WSi2 in I4/mmm, interstitial B, most stable site, B next to 4 Si and 4 W; r2SCAN; lowest of the three local vibrational mode energies of B (host atoms fixed) 60 meV; ħω_2 of B in the frozen host (ω1 ≤ ω2 ≤ ω3) 86 meV; highest B vibrational frequency ħω in the rigid-lattice approximation 86 meV